DFT results

crystal; space group; system; theory; remark; result
CdHg₂Te₃; Pmm2; I_Te (site 2 of 4), 1 in 12; hybrid DFT (HSE06); -; "theoretical widest gap near the Fermi level 0.365 eV; theoretical gap between filled and empty levels 0.000 eV"
LaYTa2O8; C2; -; hybrid DFT (HSE06); -; "hole mass (harmonic mean over directions) 1.876 m_e; energy of mixing from YTaO4 and LaTaO4 in the C2/c structure 13.49 meV/atom"
ordered Hf₀.₅Ti₀.₅Ge₂(110) surface; C2/m; 11.8 Å film; DFT (LDA); -; density of states within about 0.2 eV of the Fermi level 0.675 states/eV per atom
RbKAuP; Ama2; S_P, 1 in 8; DFT (LDA); -; "theoretical widest gap near the Fermi level 0.748 eV; theoretical gap between filled and empty levels 0.000 eV"
A15 niobium-tin; -; Si_Sn, 1 in 8; DFT (PBEsol); -; density of states within about 0.4 eV of the Fermi level 1.099 states/eV per atom
ScCr₂Te₄(001) surface; C2/m; 12.2 Å film; DFT (PBEsol); -; net moment 0.97 μB per atom
ordered W₀.₅Mo₀.₅S₁.₇₅Te₀.₂₅; Pm; I_Te, 1 in 4; r2SCAN+rVV10; doubtful: it includes the strain energy of another functional's geometry; substitution energy 1.06 eV
Pt₂PdGe₄(11-20) surface; R-3m; 9.9 Å film; DFT (PBEsol); -; work function 4.72 eV
Pb₂HfNbO₆; Fm-3m; -; DFT (PBEsol); -; "density of states within about 0.4 eV of the Fermi level 0.369 states/eV per atom; highest zone-centre vibration of the computed cell 801.1 cm⁻¹"
Mg2Si; Pnma; Sn substituting for Si, 1 in 16; MS-PBEl; doubtful: it includes the strain energy of another functional's geometry; substitution energy -0.10 eV
K₃BP₂(110) surface; C2/c; 12.3 Å film; HISS; -; ionization potential 3.31 eV
In₃GaAl₃As₇; Imm2; neutral V_Al (site 3 of 3), 28-atom cell; DFT (PBEsol); -; theoretical gap between filled and empty levels 0.000 eV